reaction H₂O + Si(OH)(NHSiH₃)₃ → SiH₃(NH₂) + Si(OH)₂(NHSiH₃)₂ in aqueous solution, purely implicit solvation in pure water, undissociated molecules at 1 M by r²SCAN-D4/SMD//B3LYP-D4 (remark: checked against only a few measurements) -> reaction free energy at 25 °C -39.7 kJ mol⁻¹
the aqueous reaction CH3C(O)OOH + SiH3F → CH3COOH + SiH2F(OH), undissociated molecules at 1 mol/L in pure water, no explicit solvent by ωB97M-V/SMD//B3LYP-D4 (remark: checked against only a few measurements) -> reaction free energy at 25 °C -446.5 kJ mol⁻¹, ΔE_elec of reaction -455.3 kJ mol⁻¹
the aqueous reaction H2O + Ge(OH)3(SGeH3) → Ge(OH)4 + SH(GeH3), undissociated molecules at 1 mol/L in pure water, no explicit solvent by ωB97M-V/SMD//B3LYP-D4 (remark: checked against only a few measurements) -> reaction free energy at 25 °C 1.9 kJ mol⁻¹, ΔE_elec of reaction 25.1 kJ mol⁻¹
the aqueous reaction H3FO6Si4 (SMILES F[Si]12O[SiH]3O[SiH](O[SiH](O3)O1)O2) + H3PO4 → H6FO10PSi4 (SMILES O=P(O)(O)O[Si]1(F)O[SiH]2O[SiH](O)O[SiH](O2)O1), undissociated molecules at 1 mol/L in pure water, no explicit solvent by r²SCAN-D4/SMD//B3LYP-D4 (remark: checked against only a few measurements) -> reaction free energy at 25 °C -58.6 kJ mol⁻¹
reaction CH₃C(O)OOH + SiH(GeH₃)(SiH₃)₂ → CH₃COOH + SiH(SiH₃)₂(OGeH₃) in aqueous solution, purely implicit solvation in pure water, undissociated molecules at 1 M by PBE0-D3(BJ)/SMD//B3LYP-D4 (remark: checked against only a few measurements) -> reaction free energy at 25 °C -383.7 kJ mol⁻¹
reaction CH₃C(O)OOH + SiH₂F(GeH₃) → CH₃COOH + SiHF(OH)(GeH₃) in aqueous solution, purely implicit solvation in pure water, undissociated molecules at 1 M by DLPNO-CCSD(T)/CBS//B3LYP-D4 plus ωB97M-V/SMD solvation (remark: checked against only a few measurements) -> reaction free energy at 25 °C -451.8 kJ mol⁻¹
reaction HF + Ge(OH)(GeH₃)₂(SiH₃) → GeH₄ + GeF(OH)(GeH₃)(SiH₃) in aqueous solution, purely implicit solvation in pure water, undissociated molecules at 1 M by ωB97M-V/SMD//B3LYP-D4 (remark: checked against only a few measurements; the continuum hydrates HF too weakly) -> reaction free energy at 25 °C -44.2 kJ mol⁻¹, ΔE_elec of reaction -34.3 kJ mol⁻¹
the aqueous reaction CH3COOH + Si(OH)3(OSiH3) → Si(OH)3(OC(O)(CH3)) + SiH3(OH), undissociated molecules at 1 mol/L in pure water, no explicit solvent by r²SCAN-D4/SMD//B3LYP-D4 (remark: checked against only a few measurements) -> reaction free energy at 25 °C 28.5 kJ mol⁻¹
aqueous conversion of H₃PO₄ and Si(OH)(OSiH₃)(NHSiH₃)₂ into SiH₃(NH₂) and Si(OH)(OSiH₃)(NHSiH₃)(OP(O)(OH)₂), purely implicit solvation in pure water, undissociated molecules at 1 M by PBE0-D3(BJ)/SMD//B3LYP-D4 (remark: checked against only a few measurements) -> reaction free energy at 25 °C -29.1 kJ mol⁻¹
step [Al(OH)₃(NH₂)]⁻ + HF → [AlF(OH)₃]⁻ + NH₃ in aqueous medium, purely implicit solvation in pure water, undissociated molecules at 1 M by ωB97M-V/SMD//B3LYP-D4 (remark: checked against only a few measurements; the continuum hydrates HF too weakly; continuum solvation is poor at so high a charge) -> reaction free energy at 25 °C -139.9 kJ mol⁻¹, ΔE_elec of reaction -142.2 kJ mol⁻¹
reaction H₂O + GeF₃(SiH₃) → GeF₃(OH) + SiH₄ in aqueous solution, purely implicit solvation in pure water, undissociated molecules at 1 M by r²SCAN-D4/SMD//B3LYP-D4 (remark: checked against only a few measurements) -> reaction free energy at 25 °C 1.9 kJ mol⁻¹
the aqueous reaction H2O2 + Si(GeH3)3(OSiH3) → H2O + Si(GeH3)2(OGeH3)(OSiH3), undissociated molecules at 1 mol/L in pure water, no explicit solvent by ωB97M-V/C-PCM//B3LYP-D4 (remark: checked against only a few measurements) -> reaction free energy at 25 °C -443.8 kJ mol⁻¹
aqueous reaction H13FSi9 (SMILES F[Si]12[SiH2][SiH]3[SiH2][SiH]([SiH2][SiH]1[SiH2]3)[SiH2]2) + H2O → H15FOSi9 (SMILES O[Si]1(F)[SiH2][SiH]2[SiH2][SiH]([SiH3])[SiH2][SiH]1[SiH2]2), purely implicit solvation in pure water, undissociated molecules at 1 M by r²SCAN-D4/SMD//B3LYP-D4 (remark: checked against only a few measurements) -> reaction free energy at 25 °C -68.5 kJ mol⁻¹
the aqueous reaction NH2OH + Ti(OH)3(OTi(OH)3) → Ti(OH)3(ONH2) + Ti(OH)4, undissociated molecules at 1 mol/L in pure water, no explicit solvent by ωB97M-V/SMD//B3LYP-D4 (remark: checked against only a few measurements) -> reaction free energy at 25 °C -13.4 kJ mol⁻¹, ΔE_elec of reaction -4.7 kJ mol⁻¹
NH₂OH(aq) + In(OH)₂(OIn(OH)₂(H₂O))(H₂O)(aq) → In(OH)₂(ONH₂)(H₂O)(aq) + In(OH)₃(H₂O)(aq), purely implicit solvation in pure water, undissociated molecules at 1 M by ωB97M-V/C-PCM//B3LYP-D4 (remark: checked against only a few measurements) -> reaction free energy at 25 °C 23.8 kJ mol⁻¹
reaction HF + Ge(SiH₃)₂(OSiH₃)₂ → GeF(SiH₃)(OSiH₃)₂ + SiH₄ in aqueous solution, purely implicit solvation in pure water, undissociated molecules at 1 M by PBE0-D3(BJ)/SMD//B3LYP-D4 (remark: checked against only a few measurements; the continuum hydrates HF too weakly) -> reaction free energy at 25 °C -49.6 kJ mol⁻¹